{"compound": "As3Mg4Na", "space_group": "#123", "method": "r²SCAN", "density [g/cm^3]": 2.94, "formation energy with respect to competing phases [meV atom⁻¹]": 99, "cohesive energy per atom [eV per atom]": 2.76}
{"compound": "copper(I) azide", "space_group": "#141", "experiment": "CuN3 (I41/a): density 3.26 g/cm³ (293 K)", "method": "r2SCAN+rVV10", "density [g/cm^3]": 3.85, "formation energy with respect to competing phases [meV atom⁻¹]": 598, "cohesive energy per atom [eV per atom]": 4.07}
{"compound": "As3ScTe6", "space_group": "#11", "method": "r2SCAN+rVV10", "density [g/cm^3]": 5.95, "formation energy with respect to competing phases [meV atom⁻¹]": 60, "cohesive energy per atom [eV per atom]": 3.15}
{"compound": "LiRbS", "space_group": "#129", "method": "r²SCAN", "density [g/cm^3]": 2.92, "cohesive energy per atom [eV per atom]": 3.14}